Crystal	Space group	Case	Functional	Remark	Isotropic component of the aluminum-27 hyperfine interaction [MHz]	²⁷Al dipolar hyperfine coupling b (A∥ = a_iso + 2b) [MHz]
alpha-Al2O3	R-3c	Sb on Al's site, charge +1, spin 1/2, about C3 symmetry, nucleus: Al with 6 O at 1.83 to 2.00 Å, 3.47 Å from the atom with the most spin, mean of 3 alike	PBEsol on HSE06 geometries	this charge is never the stable one; the isotropic part lacks core polarization	-1.21	0.49